First-principles data

Crystal; Symmetry; Case; Method; Remark; Result
La2Ni3; Cmce; r2SCAN structure, axes a < c < b; r2SCAN with spin–orbit coupling; -; "ballistic conductance per area (across the (001) plane) 0.452 ×10¹⁵ S/m²; ballistic conductance per area (across the (100) plane) 0.460 ×10¹⁵ S/m²; ballistic conductance per area (across the (010) plane) 0.427 ×10¹⁵ S/m²; ballistic conductance per area (across the (110) plane) 0.464 ×10¹⁵ S/m²; ballistic conductance per area (across the (101) plane) 0.456 ×10¹⁵ S/m²; ballistic conductance per area (across the (011) plane) 0.442 ×10¹⁵ S/m²"
amorphous HfO2; -; reaction Hf-O + H2 → Hf-H + H-O of one molecule with one Hf-O bond, at one 2.17 Å bond picked as typical, with the attacked Hf bonded to 7 O, and the leaving O to 4 Hf at angles of 101°, 106° and 130° to the bond; transition-state theory on r2SCAN+rVV10; "not checked against measurements; a learned potential made the glass; may be several orders of magnitude too high; the search is unsure in glasses with a metal; rough, as the saddle's unstable mode wasn't resolved; the attacked bond doesn't fully break; no tunnelling or back reaction"; "log10 of the rate constant in s⁻¹ (once the molecule is beside the bond, 25 °C) -18.6; log10 of the rate per bond in s⁻¹ (in equilibrium with the gas at 1 bar, 25 °C) -32.6"